AMSET without the carriers' screening of phonons (r2SCAN's bands fitted to HSE06's, with spin-orbit coupling) gives Ba2CdAsP [Cmc2_1, no. 36] an electron mobility at 900 K (AMSET) of 28 cm²/Vs, a maximum n-type power factor at 900 K (AMSET) of 5.2 μW/(cm K²), an AMSET thermopower at n = 10¹⁹ cm⁻³ and T = 900 K of -275 μV/K, a peak n-type ZT at 900 K with an assumed lattice thermal conductivity of 0.31, an electron mobility μe at 900 K along the second-highest-mobility axis (AMSET) of 28 cm²/Vs and an intrinsic electron–polar-phonon scattering rate at 900 K of 182.5 per ps.
r2SCAN+U predicts that InWO4 [Cmmm, no. 65] has a calculated min. direct gap of 2.20 eV.
r2SCAN gives Mo3RuAl5B3 [Cmcm, no. 63] a shear modulus of 147 GPa and a Young's modulus E of 358 GPa.
r2SCAN+rVV10 predicts that Li3PbBi3ZnCl16 [P-4] has a formation energy from the elements of -1.48 eV atom⁻¹.
r2SCAN predicts that RuCu7 [Fm-3m, no. 225] has a density of 9.58 g/cm3, a cohesive energy Ec of 4.05 eV atom⁻¹ and a N(EF) of 0.619 per eV per atom.
r2SCAN gives Ta3Mo4Re2Fe(105) surface [P4/mmm, no. 123] a vacuum work function of 4.71 eV.
r2SCAN gives CsGaP2 [Cmme] an average volume per atom of 27.9 Å³ per atom.
Meep, on r2SCAN+U with the gap of HSE06 predicts that RhVO4 [I41md] has a wire-grid polarizer extinction ratio at 365 nm of 19.0 dB and a TM transmittance of the wire-grid polarizer at 365 nm of 66 %.